Calculated properties

SiHI2 on Si-terminated NiSi2(111) with 6.1 I atoms per nm² preadsorbed, in-plane cell area 1.15 nm² / rev-vdW-DF2 (remark: this method missed its lab check on clean surfaces) / formation energy E_f with respect to gaseous HI, SiH4 and H2: -1.55 eV / change in E_ads with respect to the pristine surface (positive = less strongly bound): 0.93 eV
Ta replacing W at the (211) twin in C11b-structured WSi2, Γ = 1/0.85 atoms/nm² / GGA-PBEsol (remark: not checked against measurements) / Rice-Wang ΔW_sep per solute, most favorable free-surface site on either side of the fracture (< 0 embrittling): 0.22 eV
MoSi2 [No. 139], cleavage fracture on a (001) plane decorated with In_Si substitutional defects, C11b structure, 2.44 In per nm² or 1 per 4 primitive cells of the plane, neutral cell, cut between atomic planes 1.33 Å apart, with Si outermost on both sides, with In in the crystal before cleaving / r²SCAN / partial charge on indium from Bader analysis: 0.28 e / d_min(In-Si): 2.677 Å / elongation along the sheet normal: 0.14 Å
hydroxylated α-Al2O3(0001), with 15.3 bridging OH per nm², band of the umbrella of CH3 bonded to Si (3 modes per cell) at the reacting site before the step O-SiMe3* + ZnEt2 → O-ZnEt* + SiMe3Et (earlier: SiMe3(NMe2) binds at O-H and loses NMe2 as HNMe2), 1.4 nm² cell / r2SCAN+rVV10 (remark: such values missed their lab check in r2SCAN+rVV10) / position of the band's lowest-lying mode in the harmonic approximation: 1238 cm^-1 / harmonic vibrational frequency of the band's highest mode: 1257 cm^-1 / harmonic vibrational frequency for an electric field normal to the surface: 1256 cm^-1 / harmonic frequency ω as probed by a surface-parallel IR field: 1243 cm^-1
(010) β-Ga2O3 hydroxylated to 5.8 bridging and 5.8 terminal OH/nm², surface O atom (bonded to 2 Ga, and to Ga of the adsorbate; 1.8 Å below the adsorbate-free surface's top heavy atom) beside the adsorbed product of the step O-GaMe2* + O3 → O-GaMe(OOOMe)* (earlier: GaMe3 binds at O-H and loses Me as CH4), adsorption density 0.73 nm⁻² / HSE06 ΔSCF on r2SCAN+rVV10 geometries (remark: its lab check passed, but had no case like this; the product may have lower forms) / O 1s core-level binding energy (CLBE, from the surface's pre-adsorption vacuum level, aligned to one measured peak): 536.22 eV / oxygen 1s core-electron binding energy shift (ΔCEBE) from the same level in the substrate: 0.46 eV
gaseous OEt, name: ethoxyl radical / G0W0@ωB97X-D3(BJ)//ωB97X-D3(BJ) (remark: not checked against measurements; a structure keeps a stray imaginary mode) / binding energy of occupied level 13 counted down from the HOMO, degenerate levels counted once: 20.4 eV / binding energy of occupied level 14 counted down from the HOMO, degenerate levels counted once: 20.8 eV / binding energy of occupied level 15 counted down from the HOMO, degenerate levels counted once: 24.3 eV / binding energy of occupied level 16 counted down from the HOMO, degenerate levels counted once: 30.7 eV / binding energy of occupied level 17 counted down from the HOMO, degenerate levels counted once: 32.2 eV
polar orthorhombic (Pca21) ZrO2 with V on 6.25% of the cation sites and N on 3.12% of the anion sites, stress-free, one SQS (Zr30V2O62N2), homogeneous switching, polar layers become spacers and spacers become polar / r²SCAN (remark: the same calculation in r2SCAN+rVV10 missed its lab check; real films switch at far lower fields) / intrinsic coercive field from the maximum slope of the switching path, forward: 7.7 MV/cm / intrinsic switching field from the maximum slope of the energy path, backward: 3.7 MV/cm
clean GaSb(110), reaction PH2C(CH3)3(g) → PHC(CH3)3* + H* (dissociative adsorption; PHC(CH3)3 goes to the Ga atom and H to the Sb atom) at two bonded surface atoms (bare Ga and bare Sb), 1.58 nm² cell / transition-state theory on r2SCAN+rVV10 (remark: this method missed its lab check on barriers) / log₁₀ of the first-order rate constant for reaction from the adsorbed state, in s⁻¹, at 400 °C: 2.0 / log₁₀ of the first-order rate constant for reaction from the adsorbed state, in s⁻¹, at 550 °C: 4.0 / log₁₀ of the first-order rate constant for reaction from the adsorbed state, in s⁻¹, at 700 °C: 5.5
Si0.5Ge0.5(100) with all dimers as OH–Si–Ge–H, alternating in orientation along the row, surface Ge atom (bonded to H, Si and Ge, and to Ru of the adsorbate; 1.4 Å below the adsorbate-free surface's top heavy atom) beside reacted RuO4 (split into O2Ru (on Ge and Si), O (on Si) and O (on Ge and Si)), adsorption density 0.82 nm⁻² / HSE06 ΔSCF on r2SCAN+rVV10 geometries (remark: its lab check passed, but had no case like this; one random arrangement of the alloy; a 3p hole stands in for the 3d one; other products may be lower) / Ge 3d5/2 core-level binding energy (CLBE, from the surface's pre-adsorption vacuum level, aligned to one measured peak): 33.57 eV / germanium 3d5/2 core-electron binding energy shift (ΔCEBE) from the same level in the substrate: 0.15 eV
grain-boundary diffusion of F in the Σ9 (114)[1-10] symmetric tilt boundary of bcc Mo / GGA-PBEsol (remark: the same calculation in r2SCAN missed its lab check) / solute segregation energy from the preferred site in bulk molybdenum (negative for binding): -2.67 eV
amorphous In-Ga oxide (In:Ga = 2:1), In atom (bonded to 6 O at 2.12 to 2.36 Å), defect-free, quenched sample 4 / r2SCAN with semicore states (remark: such values missed their lab check, which had only other elements; a learned potential made the glass) / ¹¹⁵In quadrupole coupling C_Q (eQV_zz/h): -177 MHz
rutile GeO2 [P42/mnm], As on Ge's site next to F on O's site, charge +1, spin 1/2, about Cs symmetry, nucleus: O with 2 Ge at 1.86 to 1.93 Å and 1 As at 1.90 Å, 1.9 Å from the atom with the most spin / PBEsol on HSE06 geometries (remark: this charge is never the stable one) / ¹⁷O isotropic hyperfine coupling constant: -81.7 MHz / electron–nuclear dipolar coupling constant T for ¹⁷O (A∥ = A_iso + 2T): -16.8 MHz / ¹⁷O C_Q: 8.23 MHz / Voronoi spin population of the atom: 0.106 electrons
gas-phase dissociation NbF5(OMe2)⁺ (in loosely held pieces) → NbF5 + Me2O⁺ / ωB97M-V//ωB97X-D3(BJ) (remark: not checked against measurements) / dissociation energy at 0 K: 0.34 eV
Ti–N bond cleavage in Ti(OH)3-NH2 (a cluster model of an oxidized titanium nitride surface) by HF2⁻ in aqueous solution, explicit solvation by 3 further H2O, 1 mol dm⁻³ etchant, mechanism in which the metal first coordinates the new ligand / ωB97M-V/C-PCM//B3LYP-D4 (remark: this method missed its lab check; the metal has fewer neighbors than in many solids, so may react far more easily than its film; the metal may hold too few waters; ωB97M-V's barriers on metals are below measured ones) / effective activation Gibbs energy at 25 °C (maximum rise above the lowest preceding minimum, reactants included): 21.7 kJ/mol / per-bond log10 TST rate (rate in s⁻¹) for 1 M etchant at T = 25 °C: 9.0
zincite (ZnO), complex of S on the O site and N on the O site, energetically preferred configuration in each charge state / DD-r2SCAN (remark: not checked against measurements) / lowest eigenvalue of the elastic dipole tensor in charge state -1, with the Fermi level at the VBM (positive for lattice expansion): 11.8 eV / middle eigenvalue of the elastic dipole tensor, charge state -1, E_F at the valence band maximum (positive for lattice expansion): 12.8 eV / largest eigenvalue of the defect force-dipole tensor at charge -1, with the Fermi level at the valence band edge (positive when the defect expands the lattice): 13.1 eV
the reaction Al(CH3CH(CH2)CH3)F* → Al(CH3CH(CH2)CH3)* + F* on Al-terminated Ni2Al3(10-11) / harmonic transition-state theory on rev-vdW-DF2 (remark: this method missed its lab check on barriers) / log₁₀ of the forward rate constant k_f (s⁻¹) at 200 °C: 9.4 / log₁₀ of the forward rate constant k_f (s⁻¹) at 300 °C: 10.1 / log₁₀ of the forward rate constant k_f (s⁻¹) at 400 °C: 10.5 / 300 °C reverse rate constant per site at unit coverages, log10(k/s⁻¹): 7.5